compound & space group & system & theory & remark & result \\
\hline
cubic ScNiAs & F4̄3m & biaxially strained by -1.5% in the (001) plane, cell otherwise fixed & AM05 & - & calculated smallest direct gap 1.372 eV \\
orthorhombic Ba₂GaSi₃ & Pmm2 & - & DFT-r2SCAN & - & energy of formation -0.48 eV per atom \\
rhombohedral GaAlB₃N₅ & R3m & at 10 gigapascals & DFT-HSE06 & - & calculated smallest direct gap 4.854 eV \\
monoclinic PtS₂Cl₂ & C2/m & - & r2SCAN+D3(BJ) & doubtful & hole mass (harmonic mean over directions) 0.653 m_e \\
cubic AgIn₂ & Fm3̄m & - & BEEF-vdW & - & energy of formation 0.01 eV per atom \\
tetragonal Ta₂Ag & I4/mmm & - & DFT (LDA) & - & density of states within about 0.2 eV of the Fermi level 0.627 states/eV per atom; mean Fermi velocity 5.384 10⁵ m/s \\
tetragonal Mn₂PtGe & P4/mmm & [100] axis strained by -3.6%, remaining dimensions unchanged & DFT-HSE06 & - & lowest optical phonon at the zone centre (negative if imaginary) 94.17 cm⁻¹ \\
cubic BNbO₄ & F4̄3m & -1% (001) biaxial strain & DFT-PBEsol & - & lowest optical phonon at the zone centre (negative if imaginary) -42.79 cm⁻¹; mean electronic relative permittivity 2.833; long-wavelength refractive index (mean over directions) 1.683; birefringence (extraordinary less ordinary index) 0.018 \\
SiSn & P63mc & - & DFT-HSE06 & - & calculated smallest direct gap 0.950 eV \\
tetragonal ordered Hf₀.₅Ti₁.₅Ge & I4mm & - & DFT-HSE06 & - & energy of formation -0.66 eV per atom \\
BaCaCuIn & R3m & - & PET-OMat-S (machine-learned potential) & - & bulk modulus 19 GPa \\
monoclinic GaAl₃As₃Sb & Cm & -0.5% (100) biaxial strain & WC & - & energy relative to the unstrained cell 0.564 meV/atom; mean in-plane stress, positive in tension -0.747 GPa \\